Simulation summary

[r²SCAN+rVV10] CdF2(111) slab, reaction Cd(TMEDA)* + 2 F* → Cd vacancy + CdF2(TMEDA)(g) (TMEDA = tetramethylethylenediamine) at a top Cd atom (originally bonded to 7 F), 1.50 nm² cell (remark: not checked against measurements): energy cost of releasing the etch product from the surface into the gas phase = 4.70 eV
[r²SCAN molecular dynamics] Si2N2O, recoiling O atom, sinoite structure, axes c < b < a, bonded to 2 Si, 200-atom cell at 0 K, kicked about 3° off [001], 79° from pointing at a bonded neighbour, on a line that passes 0.2 Å from the O atom 4.8 Å ahead (remark: this method missed its lab check in oxides; may be off, as a trajectory didn't conserve energy well; from the kinematics of one head-on collision with a free atom): threshold H ion energy for any lasting displacement damage = 73.5 eV, threshold He ion energy for any lasting displacement damage = 25.6 eV, threshold B ion energy for any lasting displacement damage = 17.0 eV, threshold F ion energy for any lasting displacement damage = 16.5 eV, threshold Ar ion energy for any lasting displacement damage = 20.1 eV, threshold As ion energy for any lasting displacement damage = 28.3 eV
[HSE06 on r²SCAN geometries] amorphous In-Zn oxide (In:Zn = 1:2), O atom (bonded to 2 In and 2 Zn; to 2 In and 3 Zn without the defect; 2.87 Å from the defect) at an O vacancy holding two H (charge 0; as two H on metals; the missing O was bonded to 2 In and 2 Zn; nearest metals In at 2.1 Å, Zn at 2.2 Å, Zn at 2.4 Å, In at 2.8 Å and Zn at 3.0 Å) (remark: such values missed their lab check; a learned potential made the glass; includes a lasting rearrangement of the glass): ¹⁷O quadrupolar coupling constant C_Q = 1.78 MHz
[LDA] antipolar orthorhombic Pbca ZrO2 with cation fractions of 3.12% magnesium and 6.25% tantalum, stress-free, one quasi-random Zr29Ta2MgO64 cell (remark: not checked against measurements): min(apc, bpc, cpc) = 4.972 Å, median of the three pseudocubic lattice parameters = 5.020 Å, largest pseudocubic lattice parameter = 5.197 Å
[HSE06-D3(BJ)//r²SCAN+rVV10] pristine bixbyite In2O3(111) surface, ligand transfer O* + POCl3 → O-POCl2* + Cl*, which hands Cl to a top In atom (originally bonded to 5 O), 1.78 nm² cell (remark: not checked against measurements; the ligand ends on another atom): ETS − EIS = 0.31 eV, transition-state energy relative to the separated reactants = -0.84 eV, activation barrier in the reverse direction = 2.49 eV, overall barrier height, max(Ej − Ei) for state j after state i = 0.31 eV
[r²SCAN] Ni atom inserted into amorphous As2Se3, mean over cells' lowest sites (remark: not checked against measurements; a learned potential made the glass; the guest binds to a flaw of the glass in some cells): ε(2+/+) − Ev = 0.11 eV, ε(+/0) − Ev = 0.25 eV, ε(0/−) − Ev = 1.05 eV
[r²SCAN ΔSCF] 4H-SiC, Cl–P defect pair (Cl_C–P_Si), 4H polytype, charge +2, on the C site with 4 Si at 1.89 Å and the Si site with 4 C at 1.89 to 1.90 Å, atom: Cl with 3 Si at 2.24 to 2.28 Å and 1 P at 2.74 Å, part of the defect (remark: such values missed their lab check, which had only other elements): ΔEB(Cl 2p) relative to Cl_C (q = +3) = -0.91 eV, initial-state contribution to the Cl 2p core-level shift relative to substitutional Cl on the C site in charge state +3 = -0.99 eV, final-state contribution to the Cl 2p core-level shift relative to Cl on the C site in charge state +3 = 0.08 eV
[PBEsol on rescaled r²SCAN geometries] TiSi2 in Cmcm, No. 63, V_Si–Br complex, the lowest of the inequivalent Si sites, Br next to 4 Ti and 8 Si, including the vacancy's formation, Br taken from Br2 gas, removed Si referred to the pure element (remark: not checked against measurements): energy of solution ΔE_sol (ZPE not included) = 2.90 eV, ZPE-corrected solution energy (ZPE from r2SCAN) = 2.92 eV
[HSE06-D3(BJ)//r²SCAN+rVV10 with a CCSD(T) cluster correction] single-silanol-terminated (101) surface of α-cristobalite SiO2 with a hydroxyl density of 4.9 nm⁻², etch step (*O)SiF(CH3)2 + HF(g) + NH3(g) → *OH + NH3(g) + SiF2(CH3)2(g) (HF breaking the last Si-O back bond, with NH3 as the proton's relay), 1.63 nm² cell (remark: not checked against measurements): E_rxn (non-interacting products minus non-interacting reactants) = 0.06 eV, reaction energy ΔEr (free reactants to adsorbed products, desorption excluded) = -1.02 eV, E_des (both gaseous products together) = 1.08 eV
[LAK on r²SCAN geometries] cubic SrTiO3 (Pm-3m) with Nb on 12.5% of the Ti sites (2.1×10²¹ cm⁻³), periodic array of neutral dopants, at the undoped r2SCAN lattice, no spin-orbit coupling (remark: not checked against measurements; forms that distort the whole host were lower): εF − εc for the undoped host with a jellium background at matched electron concentration = 0.221 eV
[PBEsol ΔSCF on r²SCAN+rVV10 geometries] bare, unpassivated (10-10) GaN, W atom (bonded to 6 C, and to Ga of the surface) of intact adsorbed W(CO)6, coverage 1.01 per nm² (remark: its lab check passed, but had no case like this; its calibration, in a metal, may not carry over; at best metastable, as a reacted form is lower; less sure for a transition metal in a compound): W 4f7/2 binding energy (referenced to the vacuum level of the adsorbate-free surface, calibrated to one measured line) = 37.12 eV
[r²SCAN+rVV10] α-AlF3(11-20), ligand transfer F* + BCl3 → Cl* + BFCl2, which hands Cl to a top Al atom (originally bonded to 5 F), 1.39 nm² cell (remark: not checked against measurements): energy of adsorption before the reaction step (negative if bound) = -1.31 eV, energy of the separated products relative to the separated reactants = -0.33 eV, energy of the adsorbed products relative to the separated reactants, before desorption = -1.06 eV, product desorption energy = 0.73 eV
[LAK on r²SCAN geometries] amorphous Ga-Zn-O with Ga:Zn = 5:1, O atom (bonded to 3 Ga; 3.31 Å from the defect) at an O vacancy (charge 0; the missing O was bonded to 3 Ga and 1 Zn; nearest metals Ga at 1.4 Å, Ga at 1.8 Å, Zn at 2.6 Å, Ga at 2.8 Å and Ga at 3.5 Å) (remark: such values missed their lab check; a learned potential made the glass; includes a lasting rearrangement of the glass): ¹⁷O quadrupolar coupling constant C_Q = 4.60 MHz
[rev-vdW-DF2//r²SCAN+rVV10] NO adsorbed on Si(100)-(2×1), with one NH2 and one H on each dimer, and every NH2 on the same side of the row, coverage 0.85 per nm², reacted: its N on 2 Si, inserted into a surface bond, and in the surface 1 Si-Si bond opened (remark: not checked against measurements; other products may be lower): reactive chemisorption energy, gas-phase reference (negative = exothermic) = -1.78 eV
[r²SCAN] Sn solute atom at the Σ3 (112) symmetric tilt grain boundary about [1-10] in fcc Ir, one solute atom per 0.72 nm² (remark: only its sign was checked against measurements): change in ideal work of separation per segregant atom, Rice-Wang thermodynamic model, segregant at its most favourable site on either fracture surface (negative if embrittling) = -2.37 eV, Δ(2γ_int), solute at its most stable site on either fracture surface = -0.52 J/m²
[PBEsol on rescaled r²SCAN geometries] W in Pm-3n, No. 223, interstitial S (S_i), under 1 bar each of H2S and H2, if no compound forms (remark: not checked against measurements): log10 of the sulfur solubility (atoms per host atom) at 100 °C = -53.4, log10 of the sulfur solubility (atoms per host atom) at 400 °C = -31.0, log10 of the sulfur solubility (atoms per host atom) at 800 °C = -20.5
[DD-PBE0 on HSE06 geometries] zinc-blende GaAs in F-43m, No. 216, Si–vacancy defect pair (Si_Ga–Vac_Ga), charge -1, spin 1/2, about C1 symmetry, nucleus: As with 3 Ga at 2.42 to 2.46 Å, 3.6 Å from the atom with the most spin: quadrupole coupling constant e²qQ/h of ⁷⁵As = -39.8 MHz, atomic spin population (Voronoi partitioning) = 0.101 electrons
[ωB97M-V/C-PCM//B3LYP-D4] aqueous-phase hydrolysis of the Ge-Si linkage by H3O⁺ in the Ge(SiH3)3-SiH3 cluster representing SiGe, 3 further explicit waters, etchant at 1 mol/L, dissociative path (remark: this method missed its lab check; the change with temperature is unreliable; ωB97M-V's barriers for Ge and SiGe are far above those from measured etch rates): lg(k/s⁻¹) per bond from Eyring theory at 80 °C and c(etchant) = 1 mol/L = -19.3, lg(k/s⁻¹) per bond from Eyring theory at 160 °C and c(etchant) = 1 mol/L = -14.9
[r²SCAN] amorphous In-Ga-O with In:Ga = 3:1, O atom (bonded to 4 In; 2.52 Å from the defect) at interstitial H (charge -1; as H on metal; nearest metals In at 1.9 Å, In at 2.0 Å, Ga at 2.7 Å, In at 3.2 Å and In at 3.2 Å) (remark: such values missed their lab check; a learned potential made the glass; usually not the lowest form at this charge; includes a lasting rearrangement of the glass): ¹⁷O quadrupolar coupling constant C_Q = 2.63 MHz, asymmetry ηQ of the quadrupole coupling tensor = 0.25
[HSE06] diamond-cubic Ge in Fd-3m, No. 227, S–O defect pair (S_Ge–O_i), at the measured lattice, charge +1, spin 1/2, about C1 symmetry, nucleus: Ge with 4 Ge at 2.44 to 2.45 Å, 6.11 Å from the atom with the most spin (remark: the isotropic part lacks core polarization): isotropic hyperfine coupling A_iso of the ⁷³Ge nucleus = -15.5 MHz, uniaxial part (A∥ − A_iso)/2 of the Ge-73 hyperfine tensor = -0.96 MHz
[PW6B95-D3(BJ)//ωB97X-D3(BJ)] gas-phase protolysis Ni(Me-amd)2 + HI → Ni(Me-amd)I + HMe-amd, HMe-amd: N,N'-dimethylacetamidine, Me-amd: N,N'-dimethylacetamidinate (remark: the same calculation in ωB97M-V missed its lab check on activation energies; spin-contaminated): enthalpy of the singlet transition state for step 2 of 2 relative to the separated reactants at 298 K = -87.4 kJ/mol
[r²SCAN] IrAl in Pm-3m, No. 221, vacancy-mediated migration of Bi, on Ir's site, paired with a vacancy of Ir: Bader charge of Bi in the lowest-energy configuration = -0.31 e, Bi magnetic moment in the lowest-energy configuration = 0 Bohr magnetons, defect-induced volume change upon relaxation, lowest-energy state = 9.7 Å3, nearest bismuth-aluminum separation in the lowest-energy state = 2.70 Å, nearest bismuth-iridium separation in the lowest-energy state = 2.90 Å
[r²SCAN ΔSCF on r²SCAN+rVV10 geometries] hydroxylated monoclinic HfO2(001), with 7.6 bridging OH per nm², surface O atom (bonded to 2 Hf, and to Al of the adsorbate; 0.2 Å below the adsorbate-free surface's top heavy atom) beside the adsorbed product of the step O-H* + AlMe2Cl → O-AlMeCl* + CH4, coverage 0.95 per nm² (remark: its lab check passed, but had no case like this; the product may have lower forms): O 1s binding energy (referenced to the vacuum level of the adsorbate-free surface, calibrated to one measured line) = 535.70 eV, oxygen 1s core-electron binding energy shift (ΔCEBE) from the same level in the substrate = 0.40 eV, ΔBE_initial(O 1s) vs. substrate peak = -0.01 eV, O 1s XPS shift due to final-state effects, measured from the substrate's own peak = 0.41 eV
[r²SCAN+rVV10] La:HfO2 in the antipolar Pbca phase, 6.25 cation% La, with compensating V_O on 1.56% of O sites, clamped to the polar phase's (001) plane at -3% biaxial strain, in its own lowest orientation, one quasi-random Hf30La2O63 cell (remark: not checked against measurements): theoretical bandgap (counting any defect levels) = 4.14 eV
[RPBE//rev-vdW-DF2] adsorbed CH3CH2OH on Mo(110) with preadsorbed CO at 10.7 per nm², 1.12 nm² cell (remark: the same calculation in rev-vdW-DF2 missed its lab check on clean surfaces): E_ads (negative if bound) = 1.05 eV, coverage-induced change in adsorption energy from the clean surface (positive if weaker) = 1.19 eV
[RPBE] diffusion of B along the Rh(111)–TaN(0001) coincidence boundary, with N-terminated WC-type TaN, matched at 16:13 surface cells, rotated by 13.9°, TaN strained by 1.5% and 1.5% (remark: the same calculation in r2SCAN missed its lab check; an idealized interface): E_seg relative to the most stable bulk Rh site (negative = bound) = -0.30 eV
[r²SCAN] Ru in P6_3/mmc, No. 194, defect pair of interstitial hydrogen and off-center fluorine substituting for ruthenium, 96-site supercell, 2.05 Å apart, sharing no host neighbours, F beside 3 Ru, H beside 3 Ru: V_rel(pair) − ΣV_rel(isolated defects) = -0.2 Å3, greatest distance moved by a host atom = 0.07 Å, QTAIM atomic charge q(F) = -0.68 e, minimum F-Ru distance = 2.13 Å, off-centre shift of fluorine relative to its lattice site = 0.78 Å, QTAIM atomic charge q(H) = -0.16 e
[r²SCAN ΔSCF on r²SCAN+rVV10 geometries] pristine cobalt (0001) substrate, Br atom (bonded to 3 Co of the surface; one of 2 alike) of reacted Br2 (split into 2 × Br (on Co)), coverage 1.19 per nm² (remark: not checked against measurements; other products may be lower): Br 3d5/2 XPS BE shift (ref. Br bonded to Br in Br2 gas, adsorbate-free surface WF added) = -3.43 eV, Br 3d5/2 BE shift due to initial-state effects (reference: Br attached to one Br in an isolated Br2 molecule, after addition of the work function of the surface without adsorbate) = -0.20 eV, final-state contribution ΔE_final to the Br 3d5/2 BE shift from Br bonded to a neighboring Br in gaseous Br2 (vacuum-referenced by adding the adsorbate-free surface's work function) = -3.23 eV
[transition-state theory on PBEsol] a single Au adatom on Zr(0001) (remark: the same calculation in r2SCAN+rVV10 missed its lab check on barriers; only a scale, as the barrier is under 3 kT): jump rate per path along the easiest diffusion direction at 250 °C = 8.9e+10 s⁻¹, jump rate per path along the easiest diffusion direction at 400 °C = 1.7e+11 s⁻¹
[r²SCAN+rVV10] Sb2Te3 in R-3m, No. 166, tetradymite structure, in shear on (0001) along [2-1-10], other stresses relaxed (remark: on a k-mesh that may miss the band edges): theoretical bandgap under a shear strain of 0% = 0.28 eV, theoretical bandgap under a shear strain of 1.4% = 0.28 eV, theoretical bandgap under a shear strain of 2.4% = 0.28 eV, theoretical bandgap under a shear strain of 3% = 0.29 eV, theoretical bandgap under a shear strain of 3.5% = 0.29 eV, theoretical bandgap under a shear strain of 4.4% = 0.30 eV
[PBE0-D3(BJ) on r²SCAN+rVV10 geometries] amorphous Hf2Si2O5N2, reaction Si-O + NH3 → Si-NH2 + H-O of one molecule with one Si-O bond, at one 1.59 Å bond picked as typical, with the attacked Si bonded to 4 O, and the leaving O to 1 Si and 1 Hf at an angle of 129° to the bond (remark: barely checked against measurements; a learned potential made the glass; probably about 0.2 eV too low, to judge by coupled cluster on molecules; the search is unsure in glasses with a metal; the highest of 2 saddles; a higher saddle may lie on the way): transition state energy ETS (referenced to the free gas and pristine glass) = 2.98 eV
[r²SCAN+rVV10//rev-vdW-DF2] WOCl4 adsorbed on (112)-oriented, Si-terminated tetragonal WSi2 after prior adsorption of 5.6 I atoms/nm², 1.24 nm² cell (remark: the same calculation in rev-vdW-DF2 missed its lab check on clean surfaces; the surface itself rearranges; the layer rearranges into a higher form than its reference, and a lower one may exist; the layer has a lower arrangement that the search missed; may include a further rebuilding of the surface): E_ads (negative if bound) = -1.01 eV